Calculated properties

Ge2As3P (space group Pmm2) by HSE06 -> theoretical band gap 1.49 eV
Rb2Ba4Sn7Sb2O24 (space group P-1) by r2SCAN -> density 5.62 g/cm³, cohesive energy 4.80 eV/atom
TaCrO₄ (space group P2/c) by r²SCAN+U -> net magnetic moment 0.00 μB per atom
BeMgP₂S₆ (space group P-31c) by r²SCAN with the gap of HSE06, with independent particles -> highest principal long-wave refractive index 2.59, energy of the single oscillator that stands for its dispersion 6.6 eV
Sr₄As₂O (space group I4/mmm) by r²SCAN+rVV10 -> net magnetic moment 0.00 μB per atom
Al₂Ga₂Au₃CuTe₈ (space group P2) by r²SCAN's bands fitted to HSE06's (with spin-orbit coupling) -> band gap of the bands used, in HSE06 with spin-orbit coupling 0.76 eV
MoNb₃N₄ (space group P-6m2) by r2SCAN -> shear modulus 220 GPa, Young's modulus 543 GPa
W₃Ti(015) (space group Immm) by r2SCAN -> work function 4.08 eV
Co₂CaSb₂O₈ (space group Cmc2₁) by r²SCAN+U -> net magnetic moment 0.00 μB per atom
HfNb4N (space group P4/nmm) by r2SCAN -> density 9.73 g/cm³, energy above competing phases 35 meV/atom, cohesive energy 6.75 eV/atom, states at Fermi level 0.86 per eV per atom
Ni₅Mn₃ (space group Cmmm) by r2SCAN -> bulk modulus 168 GPa
YGe₂Si₆O (space group R-3m) by r2SCAN -> net magnetic moment 0.00 μB per atom
Ge₃Te₂Se (space group Pnma) by r²SCAN+rVV10 -> shear modulus 15 GPa, Young's modulus 37 GPa
AlScTeO₆(0001) (space group P312) by r2SCAN -> surface energy 1.50 J/m²
Be₆Cu₇ (space group I4/mmm) by r2SCAN -> volume 9.7 Å³ per atom
PbSc₂N (space group P6₃/mmc) by phonons alone in r²SCAN, at 300 K -> mean free path of electrons at 300 K in r2SCAN 10.9 nm
AgLiS (space group R-3m) by HSE06 -> theoretical least direct gap 1.94 eV
HfHgB₂O₆ (space group R-3), temperature: 300 by Boltzmann equation in PET-MAD, on a structure that the potential relaxed and DFT didn't -> share of the lattice thermal conductivity that is tunnelling between modes at 300 K by the Boltzmann equation in a learned potential 6.21 %, share of the heat-carrying phonons' scattering that is by four-phonon collisions at 300 K by the Boltzmann equation in a learned potential 9.1 %, free path beyond which half of the heat is carried at 300 K by the Boltzmann equation in a learned potential 13.3 nm, lattice thermal conductivity along a at 300 K by the Boltzmann equation in a learned potential 4.24 W/(m K), lattice thermal conductivity along b at 300 K by the Boltzmann equation in a learned potential 4.24 W/(m K), lattice thermal conductivity along c at 300 K by the Boltzmann equation in a learned potential 3.12 W/(m K)
PdF2-type NiF₂ by HSE06 -> theoretical band gap 5.92 eV [experiment: NiF2 (P42/mnm): band gap 9.0 eV]
cubic BAs (space group F-43m) by an optimally tuned hybrid (PBE-based) -> tuned share of exact exchange at short range 24.0 %, spread of the Wannier function that it's tuned on 3.08 Å²
Ag2ZnGeS4 (space group I-42m), temperature: 900, bands: hse06, carriers: holes, doping: 19 by strained cells' stresses (r²SCAN) -> longitudinal modulus, as AMSET was given it 94 GPa
Cs₂TiSnW₂O₁₆As₂ (space group P3) by r2SCAN -> shear modulus 17 GPa, Young's modulus 38 GPa
PdTi₃N (space group Pm-3m) by r²SCAN, from the Fermi surface -> mean plasma frequency 3.44 eV
Ag₂LiSbS₄ (space group I-42m) by r2SCAN -> bulk modulus 42 GPa